SG4 run on Hg1 Mg1 Sn1 Te4 Zn1 in C2 (remark: doubtful: it includes the strain energy of another functional's geometry) finished: ΔE_mix vs. I-42m MgZnHg2Te4 and I-42m MgZnSn2Te4 = 11.54 meV/atom